Crystal  Space group  Functional  Result
monoclinic LiMnI3  C2/m  r2SCAN+U+rVV10  mean Bader basin volume (Li) 4.4 Å³; mean Bader basin volume (Mn) 16.4 Å³; mean Bader basin volume (I) 51.9 Å³
Sr4PdSn  C2/c  DFT-r2SCAN  mean Bader basin volume (Sr) 27.7 Å³; mean Bader basin volume (Pd) 50.3 Å³; mean Bader basin volume (Sn) 68.4 Å³
orthorhombic SrThBr6  Pmma  r2SCAN+rVV10  mean Bader basin volume (Sr) 19.0 Å³; mean Bader basin volume (Th) 20.6 Å³; mean Bader basin volume (Br) 33.1 Å³
monoclinic Cs2(SeH)I  P21/m  r2SCAN+rVV10  mean Bader basin volume (Cs) 38.4 Å³; mean Bader basin volume (H) 7.5 Å³; mean Bader basin volume (Se) 41.7 Å³; mean Bader basin volume (I) 51.6 Å³